{"formula": "CdI2-type PtSe2", "case": "sheet, 2L", "xc": "LDA+SOC", "IP [eV]": 5.02}
{"formula": "ZnGeFe4O8", "sg": "F-43m", "xc": "PW91", "magnetic moment [μ_B/atom]": 1.29}